Calculated properties

the reaction Ir(MeCp)(chd)* → Ir(cyclo[C(CH2)CHCHCHCH])(chd)* + H* on Ir(211), chd: 1,3-cyclohexadiene
functional: harmonic transition-state theory on rev-vdW-DF2
remark: this method missed its lab check on barriers; an adsorbate's ring lies on the surface, and has nearly left its metal
200 °C forward rate constant, log10(k/s⁻¹): -0.3
300 °C forward rate constant, log10(k/s⁻¹): 2.1
400 °C forward rate constant, log10(k/s⁻¹): 3.7

decomposition of Si3H8* to SiH3SiH2SiH2* + H* over Co/Si-terminated CoSi(100) in the presence of preadsorbed atomic chlorine (8.5 atoms/nm²), 1.17 nm² surface supercell
functional: harmonic transition-state theory on r²SCAN+rVV10//rev-vdW-DF2
remark: the same calculation in rev-vdW-DF2 missed its lab check on clean surfaces' barriers; the surface itself rearranges; it may split as it lands; the layer rearranges into a higher form than its reference, and a lower one may exist; the slab's lower magnetic state isn't used
200 °C forward rate constant, log10(k/s⁻¹): 2.4
300 °C forward rate constant, log10(k/s⁻¹): 4.0
400 °C forward rate constant, log10(k/s⁻¹): 5.1

formation of RhCl* and CO* from RhCl(CO)* on the (211) facet of Rh already carrying 5.6 CO* per nm², 1.07 nm² surface supercell
functional: harmonic transition-state theory on r²SCAN+rVV10//rev-vdW-DF2
remark: the same calculation in rev-vdW-DF2 missed its lab check on clean surfaces' barriers; an adsorbed state may be short-lived; the saddle has no imaginary mode on a rigid slab; the saddle is mainly another motion than the bond's breaking; the slab's lower magnetic state isn't used
200 °C forward rate constant, log10(k/s⁻¹): 11.0
300 °C forward rate constant, log10(k/s⁻¹): 11.2
400 °C forward rate constant, log10(k/s⁻¹): 11.3

the reaction Ni(CH2CHCH2)2* → Ni(CH2CHCH2)* + CH2CHCH2* on Al/Ni-terminated NiAl(110) precovered with 2.1 CH3CH(CH2)CH3 per nm², 0.94 nm² cell
functional: harmonic transition-state theory on RPBE//rev-vdW-DF2
remark: may be too fast, as any rise to the separated fragments isn't counted; the reactant is unbound in this method, so this means little
200 °C forward rate constant, log10(k/s⁻¹): 13.0
300 °C forward rate constant, log10(k/s⁻¹): 13.1
400 °C forward rate constant, log10(k/s⁻¹): 13.1

SiH3N(CH3)2* → SiH2N(CH3)2* + H* over Si-terminated CoSi2(111) in the presence of 1.8 PF3 per nm², 1.12 nm² surface supercell
functional: harmonic transition-state theory on rev-vdW-DF2
remark: this method missed its lab check on clean surfaces' barriers; may be too fast, as any rise to the separated fragments isn't counted
200 °C forward rate constant, log10(k/s⁻¹): 8.2
300 °C forward rate constant, log10(k/s⁻¹): 9.0
400 °C forward rate constant, log10(k/s⁻¹): 9.5

reaction Mo((CH3)3CN)2(N(CH3)2)2* → Mo((CH3)3CN)2(N(CH3)2)* + N(CH3)2* on Mo(110) precovered with 2.3 (CH3)3CN per nm², 1.75 nm² surface supercell
functional: harmonic transition-state theory on r²SCAN+rVV10//rev-vdW-DF2
remark: the same calculation in rev-vdW-DF2 missed its lab check on clean surfaces' barriers; may be too fast, as any rise to the separated fragments isn't counted
200 °C forward rate constant, log10(k/s⁻¹): 7.8
300 °C forward rate constant, log10(k/s⁻¹): 8.7
400 °C forward rate constant, log10(k/s⁻¹): 9.3
log10 of the reactive sticking coefficient at 300 °C, neglecting site blocking by the layer: 0.0

the reaction CH3CH2OH* → CH3CH2O* + H* on Ru(0001) precovered with 1.9 (MeCp) per nm², 1.59 nm² cell
functional: harmonic transition-state theory on RPBE//rev-vdW-DF2
remark: the reactant is unbound in this method, so this means little
200 °C forward rate constant, log10(k/s⁻¹): 8.0
300 °C forward rate constant, log10(k/s⁻¹): 8.9
400 °C forward rate constant, log10(k/s⁻¹): 9.5

Si2H6* → 2 SiH3* on Si-terminated tetragonal MoSi2(112) with 19.4 Mo/nm² preadsorbed, 1.24 nm² surface supercell
functional: harmonic transition-state theory on optB88-vdW//rev-vdW-DF2
remark: the same calculation in rev-vdW-DF2 missed its lab check on clean surfaces' barriers; the surface itself rearranges; the layer rearranges into a lower form than its reference; an adsorbed state may be short-lived; it may split as it lands; the path may rise further; only an estimate, as no saddle converged; further bonds break past the saddle
200 °C forward rate constant, log10(k/s⁻¹): 8.6
300 °C forward rate constant, log10(k/s⁻¹): 9.0
400 °C forward rate constant, log10(k/s⁻¹): 9.3

H transfer to the surface (SiH3N(CH3)2* → SiH2N(CH3)2* + H*) on the Si-terminated TaSi2(10-12) slab with a preadsorbed Br layer of 7.9 atoms nm⁻², 1.53 nm² surface supercell
functional: harmonic transition-state theory on optB88-vdW//rev-vdW-DF2
remark: the same calculation in rev-vdW-DF2 missed its lab check on clean surfaces' barriers; the surface itself rearranges; an adsorbed state may be short-lived; it may split as it lands; the layer has a lower arrangement that the search missed; the layer rearranges into a higher form than its reference, and a lower one may exist; may include a further rebuilding of the surface; may be too fast, as any rise to the separated fragments isn't counted
200 °C forward rate constant, log10(k/s⁻¹): -5.0
300 °C forward rate constant, log10(k/s⁻¹): -2.3
400 °C forward rate constant, log10(k/s⁻¹): -0.4

cleavage of CH2NH* into CH2N* and H* on Al/Cu-terminated η2-CuAl(001) (setting with b shortest and a longest)
functional: harmonic transition-state theory on rev-vdW-DF2
remark: this method missed its lab check on barriers
200 °C forward rate constant, log10(k/s⁻¹): -3.1
300 °C forward rate constant, log10(k/s⁻¹): 0.1
400 °C forward rate constant, log10(k/s⁻¹): 2.4
log10 k_b (s⁻¹ per site, unit coverages) at 300 °C: 3.0
log10 γ at 300 °C, γ = reaction probability per gas-surface collision: -0.1

the reaction CH2CO* → CH2C* + O* on Ni/Si-terminated NiSi(010) (axes b < a < c)
functional: harmonic transition-state theory on RPBE//rev-vdW-DF2
200 °C forward rate constant, log10(k/s⁻¹): -2.0
300 °C forward rate constant, log10(k/s⁻¹): 0.7
400 °C forward rate constant, log10(k/s⁻¹): 2.6
log10 k_b (s⁻¹ per site, unit coverages) at 300 °C: -6.9
log10 γ at 300 °C, γ = reaction probability per gas-surface collision: -3.9

reaction HfH(cyclo[CCHCHCHCH])(NH)Cl* → HfH(cyclo[CCHCHCHCH])Cl* + NH* on Hf/N-terminated HfN(100)
functional: harmonic transition-state theory on r²SCAN+rVV10//rev-vdW-DF2
remark: the same calculation in rev-vdW-DF2 missed its lab check on barriers
200 °C forward rate constant, log10(k/s⁻¹): -5.3
300 °C forward rate constant, log10(k/s⁻¹): -2.1
400 °C forward rate constant, log10(k/s⁻¹): 0.2
log10 k_b (s⁻¹ per site, unit coverages) at 300 °C: 9.5

dissociation of adsorbed Al(N(CH3)2)F into adsorbed AlF and N(CH3)2 on Al-terminated Ni2Al3(10-11)
functional: harmonic transition-state theory on optB88-vdW//rev-vdW-DF2
remark: the same calculation in rev-vdW-DF2 missed its lab check on barriers
200 °C forward rate constant, log10(k/s⁻¹): 5.1
300 °C forward rate constant, log10(k/s⁻¹): 6.5
400 °C forward rate constant, log10(k/s⁻¹): 7.4
log10 k_b (s⁻¹ per site, unit coverages) at 300 °C: 4.6

reaction CH3CNC(CH)CH2* → CH2C(CH)N* + CH3C* on Al/Cu-terminated θ-CuAl2(101)
functional: harmonic transition-state theory on rev-vdW-DF2
remark: this method missed its lab check on barriers; the surface itself rearranges
200 °C forward rate constant, log10(k/s⁻¹): 4.0
300 °C forward rate constant, log10(k/s⁻¹): 5.5
400 °C forward rate constant, log10(k/s⁻¹): 6.6

reaction Ru(acac)2(CO)2* → Ru(acac)2(CO)* + CO* on Al-terminated RuAl(100) precovered with 1.9 acac per nm², 1.61 nm² cell, acac: acetylacetonate
functional: harmonic transition-state theory on r²SCAN+rVV10//rev-vdW-DF2
remark: the same calculation in rev-vdW-DF2 missed its lab check on clean surfaces' barriers; an adsorbed state may be short-lived; may be too fast, as any rise to the separated fragments isn't counted
200 °C forward rate constant, log10(k/s⁻¹): 0.1
300 °C forward rate constant, log10(k/s⁻¹): 2.3
400 °C forward rate constant, log10(k/s⁻¹): 3.9

decomposition of SiH3* into SiH2* and H* over Si/Ti-terminated TiSi2(131) in the C54 phase (lattice constants ordered a < b < c)
functional: harmonic transition-state theory on optB88-vdW//rev-vdW-DF2
remark: the same calculation in rev-vdW-DF2 missed its lab check on barriers
200 °C forward rate constant, log10(k/s⁻¹): 10.0
300 °C forward rate constant, log10(k/s⁻¹): 10.7
400 °C forward rate constant, log10(k/s⁻¹): 11.1
log10 k_b (s⁻¹ per site, unit coverages) at 300 °C: 9.8

reaction CN* → C* + N* on Al-terminated D023-ZrAl3(110)
functional: harmonic transition-state theory on RPBE//rev-vdW-DF2
200 °C forward rate constant, log10(k/s⁻¹): -5.3
300 °C forward rate constant, log10(k/s⁻¹): -2.2
400 °C forward rate constant, log10(k/s⁻¹): -0.1
log10 k_b (s⁻¹ per site, unit coverages) at 300 °C: -2.6